Q: What does transition-state theory on r2SCAN+rVV10 give for bis(cyclopentadienyl)cobalt adsorbed on Cu₂O(100) model of the Cu native oxide, with 5.6 bridging OH sites per nm² (1.43 nm² supercell, gas pressure 10 Pa) (remark: not checked against measurements)?
A: The log₁₀ of the equilibrium fractional surface coverage of the undissociated molecule at 250 °C, reactions excluded is -6.1.

Task: estimate the ωB97M-V//PBE0-D3(BJ) result for the gas-phase reaction SiEt(NMe2)3 → SiH(NMe2)3 + C2H4 (remark: not checked against measurements).
Answer: enthalpy change of the reaction at 298 K 130.1 kJ mol⁻¹, G(products) − G(reactants) at 298 K and 1 bar 83 kJ mol⁻¹, G(products) − G(reactants) at 500 K and 1 bar 51 kJ mol⁻¹ and G(products) − G(reactants) at 700 K and 1 bar 19 kJ mol⁻¹

Task: estimate the a collision-limit estimate on PBE0-D3(BJ) with Lindemann falloff result for the gas-phase reaction CH3CH2C(O)CHCHCCH → CHCCHCHCO + C2H5 (remark: not checked against measurements).
Answer: log₁₀ kub (s⁻¹), upper bound at T = 300 °C and p(N₂) = 100 Pa -6.5

Task: estimate the rev-vdW-DF2 result for the reaction acac* → CH3C(O)CHC(CH2)O* + H* on Cu(111) (acac: acetylacetonate) (remark: not checked against measurements).
Answer: energy of reaction with all species adsorbed separately 0.44 eV